RPBE//rev-vdW-DF2 predicts that the reaction SiCl2(CH3)2* → SiCl2CH3* + CH3* on Ru(0001) (remark: the path may rise further; only an estimate, as no saddle converged; further bonds break past the saddle) has an apparent activation energy relative to the gas-phase reactant of 0.86 eV.
rev-vdW-DF2 gives *BH<sub>2</sub>Cl → *BH<sub>2</sub> + *Cl over Mo(110) (remark: the saddle has no imaginary mode on a rigid slab) a r(B···Cl) of the scissile bond in the transition structure of 2.02 angstrom, a transition-state net Bader charge of the adsorbate of -0.82 e and a zero-point energy correction to the forward activation energy of -0.03 eV.
r2SCAN ΔSCF on r2SCAN+rVV10 geometries gives a Zr atom (in C6H18N3Zr; bonded to 3 N, and to 2 O of the surface) of reacted Zr(NMe2)4 (split into C6H18N3Zr (on Hf and O) and C2H7N (with H from the slab, with no bond to the surface)) on hydroxylated (-111) surface of monoclinic HfO<sub>2</sub> with 2.3 terminal and 2.3 bridging OH groups per nm² (adsorbed at an areal density of 0.76/nm²) (remark: its lab check passed, but had no case like this; its calibration, in a metal, may not carry over; other products may be lower; less sure for a transition metal in a compound) a binding energy E<sub>b</sub> of the zirconium 3d5/2 level with respect to the vacuum level of the surface without adsorbates (calibrated to one measured line) of 185.76 eV.
RPBE gives Cl-segregated Mo(110)/wz-AlN(000-1) coincidence interface, N-terminated (area per solute 0.84 nm², supercell with 6:5 surface cells, rotation angle 19.5°, in-plane strains in AlN of 1.4% and -0.6%) (remark: the same calculation in r2SCAN missed its lab check; an idealized interface, with no sites tried inside the AlN; includes a transfer of charge that parted faces wouldn't have) a Rice-Wang change in work of separation per solute atom, solute on the AlN fracture surface (negative if embrittling) of -1.91 eV.
transition-state theory on r2SCAN+rVV10 (no better than guessing on published processes) predicts that the initial uptake of tetrakis(tert-butoxo)hafnium with no inhibitor on clean (111) surface of copper in comparison with amorphous Ta<sub>2</sub>O<sub>5</sub> bearing 4.7 OH per square nanometer (precursor partial pressure 10 Pa) (remark: this method missed its lab check on sticking probabilities; first steps on ideal surfaces, not a film's selectivity; one patch of a glass that a learned potential made; the limits are for a further step that takes 1 s or no time; the slab has a lower form; this approach missed its lab check on selectivity; uptake on Ta2O5 may be too high) has a lower limit of the common logarithm of the Cu(111)-to-Ta<sub>2</sub>O<sub>5</sub> uptake-rate ratio at 350 °C of -3.9 and an upper bound of log_10(r_Cu(111)/r_Ta<sub>2</sub>O<sub>5</sub>), r = uptake rate, at 350 °C of -0.2.
r2SCAN + transition-state theory with a kT/h prefactor predicts that an N dangling bond (backed by three Ga) near the interface of Si3N4 on the polar faces of GaN (0.9 Å into the GaN from interface 2, the N face, (000-1), of GaN against Si3N4, total charge 0, reaction: N• + H2 → N-H + H) (remark: one path at one site in one model; the released atom ends up bonded, not free; an end point may not be fully relaxed; not checked against measurements) has an order of magnitude, log10(k/s⁻¹), of the forward rate with zero-point vibrational energy correction at 125 °C of 10.6, an order of magnitude, log10(k/s⁻¹), of the forward rate with zero-point vibrational energy correction at 400 °C of 11.8, a log10 of the backward rate constant in s⁻¹, including ZPE correction, at 125 °C of 4.5 and a log10 of the backward rate constant in s⁻¹, including ZPE correction, at 400 °C of 8.2.
r2SCAN molecular dynamics predicts that one impact of a neutral 4 eV Xe atom on bare Pt(111) slab (approach at 45° from perpendicular, extrapolated incoming path passing two first-layer Pt atoms at 1.63 and 1.95 Å, target temperature 0 K, depth increasing inward from the highest host atom) (remark: one trajectory, not a mean) has a depth of the impinging particle after 159.9 fs of simulation time of -1.96 angstrom, a depth of the impinging particle after 171.9 fs of simulation time of -1.93 angstrom, a depth of the impinging particle after 243.9 fs of simulation time of -2.38 angstrom, a depth of the impinging particle after 315.9 fs of simulation time of -3.14 angstrom, a depth of the impinging particle after 387.9 fs of simulation time of -3.90 angstrom and a depth of the impinging particle after 459.9 fs of simulation time of -4.63 angstrom.
DFT-HSE06 predicts that N replacing O, plus added F, near the interface of an amorphous Al<sub>2</sub>O<sub>3</sub> layer on amorphous InGaZnO<sub>4</sub> (0.2 angstroms inside the InGaZnO<sub>4</sub> (amorphous) from interface 1) (remark: one site in one model; a metastable level; the glass itself may hold the carrier; includes a wider rearrangement of the stack; its depth differs with its charge; this method missed its lab check) has a +3/+2 CTL referenced to the VBM of amorphous InGaZnO<sub>4</sub> of 2.28 eV.
HSE06-D3(BJ)//r2SCAN+rVV10 gives the reaction O-Hf(NEt2)3* → O-Hf(NEt2)(NEtCHMe)* + HNEt2 (hydrogen transfer between ligands; following O-H* + Hf(NEt2)4 → O-Hf(NEt2)3* + HNEt2; the grafted Hf is bonded to one O and one OH of the surface) on α-cristobalite SiO<sub>2</sub>(101) with single silanols (one OH per surface Si) at 4.9 per nm² (surface cell area 1.63 nm²) (remark: not checked against measurements; other bonds change too) a reaction energy including product desorption of 1.84 eV, a ΔE<sub>r</sub> to the adsorbed product state, prior to desorption of 0.76 eV and a desorption energy of the gaseous product of 1.08 eV.
PBEsol (partly with r2SCAN force constants) + T-matrix and Boltzmann transport gives the boron interstitial (B<sub>i</sub>) in diamond (C) (q = -1, defect density 1×10²⁰ cm⁻³, without phonon-carrier scattering) (remark: the same calculation in r2SCAN missed its lab check on dopants that give free carriers; from a small supercell, whose images affect the defect strongly) an average rate of phonon scattering by defects at 4 THz from bond-stiffness changes alone of 0.34 ns⁻¹, an average rate of phonon scattering by defects at 6 THz from bond-stiffness changes alone of 2.1 ns⁻¹, an average rate of phonon scattering by defects at 8 THz from bond-stiffness changes alone of 10 ns⁻¹, an average rate of phonon scattering by defects at 12 THz from bond-stiffness changes alone of 180 ns⁻¹, an average rate of phonon scattering by defects at 16 THz from bond-stiffness changes alone of 130 ns⁻¹ and an average rate of phonon scattering by defects at 24 THz from bond-stiffness changes alone of 120 ns⁻¹.
PW6B95-D3(BJ)//ωB97X-D3(BJ) gives the gas-phase reaction Si(CH3)3(OCH3) + cyclo[NHSiH2NHSiH2] → Si(CH3)3(cyclo[NSiH2NHSiH2]) + CH3OH (second reactant: a molecular model of a silazane ring of two Si; surface modeled: silicon nitride) (remark: not checked against measurements; a structure keeps a stray imaginary mode) an enthalpy of reaction at 298 K of 21.4 kJ mol⁻¹.
DFT-r2SCAN predicts that B substituting for Si at the (101) twin boundary in C54 TiSi2 (substituting for Si 2.1 Å from the boundary plane, one solute atom per 0.80 nm², with a the shortest axis and c the longest) (remark: not checked against measurements) has a segregation energy relative to a substitutional site in bulk TiSi<sub>2</sub> (negative = favorable segregation) of -0.17 eV.
r2SCAN+rVV10 predicts that H<sub>2</sub>S adsorbed on bare tetragonal SrTiO<sub>3</sub>(001) with TiO<sub>2</sub> termination (adsorbed without dissociation, 0.83/nm²) (remark: not checked against measurements; the real surface's reconstruction is left out) has a binding energy to the surface (negative if bound) of -0.68 eV.
rev-vdW-DF2 gives the reaction CH2CHCH2* → CH2CHCH* + H* on Ir(111) (remark: not checked against measurements) a reaction energy at infinite separation of the adsorbed species of -0.10 eV.
ωB97M-V//ωB97X-D3(BJ) predicts that the gas-phase dissociation Cu(OH)(Me-amd) → Cu(OH) + Me-amd (Me-amd: N,N'-dimethylacetamidinato) (remark: not checked against measurements) has a BDE at 0 K of 2.66 eV.
DLPNO-CCSD(T)/CBS//B3LYP-D4 plus ωB97M-V/SMD solvation gives the wet-etch step in which HF in water breaks the Si-O bond of the SiO<sub>2</sub> cluster model Si(OSiH<sub>3</sub>)F<sub>2</sub>-OSiH<sub>3</sub> (microsolvated by 3 extra waters, 1 mol/L etchant, associative route) (remark: this method missed its lab check; in ωB97M-V/SMD it lies below a neighboring minimum, so is no barrier from that side) a Gibbs free energy of the second transition state (H transfer) relative to the separated reactants at 25 °C of 41.0 kJ mol⁻¹.
DFT-r2SCAN predicts that an O atom (bonded to 2 In and 1 Zn; 3.29 Å from the defect) at interstitial H (charge -1; as H on metal; nearest metals In at 1.9 Å, In at 2.1 Å, In at 3.6 Å, In at 3.7 Å and In at 3.8 Å) in amorphous indium zinc oxide with an atomic In:Zn ratio of 2:1 (remark: not checked against measurements; a learned potential made the glass; usually not the lowest form at this charge; without the cell's charged background, about 0.2 eV higher per unit of positive charge; with the core hole its sign may differ) has an initial-state O 1s core-level binding energy shift relative to the O average in the defect-free film of -0.53 eV and an O 1s binding energy shift without final-state effects, relative to the same atom in the absence of the defect of -0.09 eV.
r2SCAN+rVV10 gives tetragonal (P42/nmc) HfO2 with Sn on 25% of the cation sites (stress-free, one quasi-random Hf24Sn8O64 cell) (remark: this method missed its lab check; the tetragonal cell is distorted, and is tetragonal only on average) an average low-frequency dielectric constant at constant strain of 40.6, a smallest principal component of the clamped static dielectric tensor of 15.8, an intermediate principal static dielectric constant at constant strain of 45.0 and a highest principal static relative permittivity at constant strain of 61.1.
CCSD(T)//ωB97X-D3(BJ) gives dissociative electron attachment to gas-phase WO<sub>2</sub>H yielding W(O)H⁻ + O (remark: not checked against measurements; some of this molecule's thresholds have a large triples correction) a thermodynamic energy threshold E<sub>thr</sub> at 0 K of 5.86 eV.
DFT-r2SCAN gives H<sub>2</sub> as a molecular interstitial in an amorphous InGaZnO<sub>4</sub> model obtained by cooling at 3 K ps⁻¹ (mean over near-void sites) (remark: a learned potential made the glass; not checked against measurements) a lowest single-hop barrier for H<sub>2</sub> dissociation into a metal-bound H and a hydroxyl in charge state 0 of 0.60 eV and a minimum energy barrier for one H<sub>2</sub> hop to another site at charge 0 of 0.83 eV.
scalar-relativistic ωB97M-V gives a free pair of neutral tungsten and bismuth atoms (head-on approach along the lowest potential curve found, at the stated c.m. energy) (remark: not checked against measurements) a minimum approach distance at an energy of 300 eV of 1.041 angstrom, a minimum approach distance at an energy of 1000 eV of 0.789 angstrom and a minimum approach distance at an energy of 3000 eV of 0.594 angstrom.
DFT (LDA) predicts that wz-Al<sub>0.75</sub>Sc<sub>0.25</sub>N:Zn,Hf with 2.08% Zn and 2.08% Hf as percentages of all cation sites (unstressed, disorder represented by a single Al<sub>34</sub>Sc<sub>12</sub>HfZnN<sub>48</sub> quasirandom cell) (remark: not checked against measurements) has a cell length a of 3.213 angstrom and a c lattice parameter of 4.957 angstrom.
r2SCAN+rVV10 gives polar o-Hf<sub>0.5</sub>Zr<sub>0.5</sub>O<sub>2</sub> with 6.25% of the cations replaced by Ge (film orientation (001), biaxial strain +2%, alloy model: one Hf<sub>15</sub>Zr<sub>15</sub>Ge<sub>2</sub>O<sub>64</sub> SQS, domain state: single, tensor axes: 1 = long axis, 3 = P direction from the fluorite reference) (remark: not checked against measurements) an elastic constant C<sub>11</sub> of 188 GPa, an elastic constant C<sub>22</sub> of 356 GPa, an elastic constant C<sub>33</sub> of 344 GPa, an elastic constant C<sub>23</sub> of 118 GPa, an elastic constant C<sub>13</sub> of 50 GPa and an elastic constant C<sub>12</sub> of 61 GPa.
DD-RSH-CAM gives interstitial Li in GeSi3 (space group P-4m2) (an ordered alloy) (remark: a lower state may be missing; this method missed its lab check) a max. stable charge state q of 1 e and a minimum stable charge state of 0.00 e.
RPBE-D3//r2SCAN+rVV10 gives Ta(NtBu)(NEt2)3 adsorbed on bare Cu2O(111) (coverage 0.81 per nm², intact) (remark: not checked against measurements; the surface is metastable, as it has a lower form) a binding energy to the surface (negative if bound) of -3.11 eV.
DFT (LDA) predicts that AlN (wurtzite), Sc content 8.33% of cation sites ((0001) film, in-plane biaxial strain -3%, a single quasi-random Al<sub>44</sub>Sc<sub>4</sub>N<sub>48</sub> configuration) (remark: not checked against measurements) has a cell length a of 3.032 angstrom and a c lattice parameter of 5.059 angstrom.
DFT-PBEsol gives aluminum-doped tetragonal Hf<sub>0.5</sub>Zr<sub>0.5</sub>O<sub>2</sub> (space group P42/nmc) with Al on 6.25% of its cation sites and compensating vacancies on 1.56% of its O sites (in-plane lattice fixed to the polar phase's (001) plane at -2% biaxial strain, most stable orientation of this phase, one Hf<sub>15</sub>Zr<sub>15</sub>Al<sub>2</sub>O<sub>63</sub> special quasirandom structure) (remark: the same calculation in r2SCAN+rVV10 missed its lab check) a total energy difference with respect to the Pca2_1 ferroelectric film of 10.9 meV per formula unit.
r2SCAN + spin-orbit coupling + Boltzmann transport with a constant relaxation time predicts that Mg5In2 (space group Ibam) (r2SCAN structure, axes c < a < b) (remark: the same calculation in r2SCAN missed its lab check on Hall coefficients for a constant mean free path) has an ordinary Hall effect (OHE) coefficient in a weak a-axis magnetic field at 295 K (negative for electrons) of -1.73 ×10⁻¹⁰ m³/C, a 295 K ordinary Hall coeff. (low field, B along b, − for electrons, + for holes) of -2.17 ×10⁻¹⁰ m³/C, a low-field ordinary R<sub>H</sub> (295 K, H ∥ c) of -0.147 ×10⁻¹⁰ m³/C and a low-field ordinary Hall constant at 295 K, averaged over field directions (positive if hole-like) of -1.35 ×10⁻¹⁰ m³/C.
RPBE//rev-vdW-DF2 gives the dissociation Al(C<sub>2</sub>H<sub>5</sub>)(acac)* → Al(C<sub>2</sub>H<sub>5</sub>)* + acac* on the Al/Co-terminated CoAl(110) surface (acac: acetylacetonate) (remark: this method puts whole depositions too far uphill; the program warned about an electronic state) a reaction energy at infinite separation of the adsorbed species of 0.38 eV.
HSE06 ΔSCF predicts that a Y atom (bonded to 6 O at 2.14 to 2.45 Å; 3.6 Å into the amorphous Y2O3 from the interface) in a stack of a-Y<sub>2</sub>O<sub>3</sub>-coated a-SiO<sub>2</sub> (remark: atoms' shifts narrowly missed their lab check; one small model of the interface) has a core-level shift (CLS) of Y 3d from its mean binding energy at interior sites of the amorphous Y<sub>2</sub>O<sub>3</sub> of 0.23 eV.
r2SCAN+rVV10 predicts that the reaction SiH2Cl* + H* → SiH2* + HCl(g) (elimination from an adsorbed fragment; the group's Cl leaves with the other site's H) at neighbouring atoms of two dimers in one row (Ge-SiH2Cl and Ge-H) on otherwise H-covered Ge(001)-2×1 (2.56 nm² cell) (remark: not checked against measurements; the path's product lies well above the lowest) has a reaction energy including product desorption of 2.95 eV, a ΔE<sub>r</sub> to the adsorbed product state, prior to desorption of 2.55 eV and a desorption energy of the gaseous product of 0.40 eV.
transition-state theory on r2SCAN+rVV10 predicts that the reaction Hf(NMe2)4 → C8H23HfN4* + H* (by C-H scission, on the surface's metal atoms; Hf(NMe2)4 = tetrakis(dimethylamido)hafnium) at a full inhibitor layer of aniline (bound by aniline → C6H6N* + ½ H2; 4.5 per nm²) on clean (100) surface of TiN (supercell area 1.78 nm², p<sub>gas</sub> = 10 Pa) (remark: not checked against measurements; from a constrained structure, not a true saddle; its electronic state is in doubt; the final products' energy is unknown; with estimated vibrations) has a log10 of the net rate per site in s⁻¹ at 150 °C, for this reaction in the absence of competing ones of -40.0, a log10 of the net rate per site in s⁻¹ at 250 °C, for this reaction in the absence of competing ones of -33.8 and a log10 of the net rate per site in s⁻¹ at 350 °C, for this reaction in the absence of competing ones of -29.5.